Calculated properties

formula, symmetry, method, remark, maximum zone-center phonon frequency (no LO-TO splitting) [cm^-1]
Mg4PbSe5, "Imm2, no. 44", r²SCAN, without LO-TO splitting, 308